First-principles data

Cr2 V1 W1 in #225; r²SCAN; a-axis lattice constant: 5.915 Å; mass per unit volume: 10.87 g cm⁻³; nearest-neighbor distance averaged over all atoms: 2.561 Å; separation of the closest pair of atoms: 2.561 Å
Ga1 Ge1 Mg2 (010) in #11, thickness t = 6.0 Å; PBEsol; mean density of states in a window of roughly ±0.2 eV centred on EF: 0.333 states/eV per atom
Ca1 N1 Sn1 Y2 in #123, Ca_{Y}^{×}, 30-atom cell, chemical potentials of the pure elements; r²SCAN; ΔEf: 0.03 eV
ordered Pb4MgTe0.5S2.5Se2 in #38; PET-OMat-S (machine-learned potential); maximum zone-centre vibrational frequency of the computational cell: 265.4 cm^-1
In3 Sn1 (111) in #221, thickness t = 10.8 Å; PBEsol; work function: 3.91 eV
SnTe5 in P2/m, (100) surface, 16.4 Å film; r²SCAN; mean density of states in a window of roughly ±0.2 eV centred on EF: 0.677 states/eV per atom
Cu1 Hf2 Pd1 in #123; HSE06; mean density of states in a window of roughly ±0.2 eV centred on EF: 0.628 states/eV per atom; Fermi velocity averaged over the Fermi surface: 3.933 10⁵ m/s
Al2 Co1 O8 Te1 in #65; sX-LDA; calculated energy gap between occupied and unoccupied states: 0.133 eV; largest atomic spin magnetic moment: 2.051 μ_B
potassium bismuthate in #201, Va_{O}^{×} (2-fold site), 60-atom host supercell; SCAN+rVV10; calculated widest band gap in the vicinity of the Fermi level: 0.765 eV; calculated energy gap between occupied and unoccupied states: 0.062 eV [experiment: undoped KBiO3 (phase not stated): band gap = 2.04 eV]
Mo5 Ta1 W2 in #139; r²SCAN; a-axis lattice constant: 6.341 Å; c-axis length: 6.337 Å; mass per unit volume: 13.40 g cm⁻³; nearest-neighbor distance averaged over all atoms: 2.745 Å; average bond length from Ta to its 8 closest atoms: 2.745 Å
KH2MnPO5 in Pmn21, (100) surface, 5.7 Å film; PBEsol (remark: not the ground state); EA: 2.41 eV
La6 Pd13 Zn4 in #229, In_{Pd} (6-fold site), 1/26 substitution; HSE06; mean density of states in a window of roughly ±0.4 eV centred on EF: 0.295 states/eV per atom